[rVV10] H2SeCl (P1), at 8 GPa: longest Cl–neighbour distance in the first coordination sphere = 1.360 Å, change in cell volume = -27.76 %
[r2SCAN+D3(BJ)] PbCl4 (C2/c), at 3 GPa: longest Cl–neighbour distance in the first coordination sphere = 2.391 Å, change in cell volume = -16.57 %
[r²SCAN] FrBrCl (C2/m), at 2 GPa: longest Cl–neighbour distance in the first coordination sphere = 2.787 Å, change in cell volume = -13.29 %
[HSE06+D3] ordered BCl0.5Br2.5 (Pm), at 8 GPa: longest Cl–neighbour distance in the first coordination sphere = 1.716 Å, change in cell volume = -37.15 %
[HSE06+D3] SiBr2Cl (C2/m), at 1 GPa: longest Cl–neighbour distance in the first coordination sphere = 2.028 Å, change in cell volume = -12.07 %
[r²SCAN] PbN3Cl (P2_1/m), +2.4% uniaxial strain along [001]: longest Cl–neighbour distance in the first coordination sphere = 3.558 Å, avg. transverse strain εT = -0.721 %
[HSE06+D3] ordered BCl1.5I1.5 (Pm), at 1.5 GPa: longest Cl–neighbour distance in the first coordination sphere = 1.731 Å, change in cell volume = -19.89 %
[r²SCAN] K2HfCl2I4 (C2/m), +1.2% uniaxial strain along [001]: longest Cl–neighbour distance in the first coordination sphere = 2.424 Å, avg. transverse strain εT = -0.334 %